Calculated properties

Task: estimate the DD-PBE0 on HSE06 geometries result for a defect pair of a Ti dopant on a Hf site and an O monovacancy (TiHf–VO) in baddeleyite-type HfO2 (charge +1, spin 1/2, on the O site with 3 Hf at a mean 2.08 Å, about C1 symmetry, nucleus: Hf with 7 O at 2.06 to 2.27 Å, 3.32 Å from the atom with the most spin) (remark: hardly checked against measurements for such a metal; the isotropic part lacks core polarization).
Answer: isotropic ¹⁷⁷Hf hyperfine coupling a 11.3 MHz and axial ¹⁷⁷Hf hyperfine coupling b (A∥ = a + 2b) 0.41 MHz